Computed values

compound, symmetry, system, theory, remark, E_vac − E_VBM [eV], lab value
Al4P2AsSb, R3m, "(11-20) surface, 10.1 Å film", LDA, -, 5.17, -
ordered CuGa₀.₅Al₀.₅O₂(101̄0), P3̄m1, 12.6 Å thick film, HSE03, -, 5.65, -
ZrSiC₂(101̄0), P6₃mc, 8.5 Å thick film, PBEsol, -, 3.17, -
wurtzite indium nitride(101̄0), P6₃mc, 6.2 Å thick film, RPBE, -, 5.00, -
wurtzite CdS, P63mc, "(10-10) surface, 3.6 Å film", PBEsol, -, 5.74, CdS (P63mc): ionisation energy = 7.21 eV
Mo3Se2S4, -, sheet, PBE, -, 5.69, -
cubic aluminum phosphide(110), -, 7.8 Å thick film, PBE, -, 5.78, -
BiTaTe₄ (bismuth tantalum telluride), Pmn2₁, "(100) facet, 3.9 Å thick film", PBEsol, -, 5.52, -
rock-salt lead selenide(001), -, 9.3 Å thick film, r2SCAN, -, 4.61, -
ordered InSe₀.₅S₀.₅, R3m, "atomically thin sheet, 4 monolayers", r2SCAN+D3(BJ), doubtful, 5.78, -
MnCoF₄ (manganese cobalt fluoride), Cmmm, "(100) facet, 6.7 Å thick film", r2SCAN, not the ground state, 5.14, -
GeSb₂SeTe₃, R3m, "atomically thin sheet, 1-layer-thick film", rev-vdW-DF2, doubtful, 4.61, -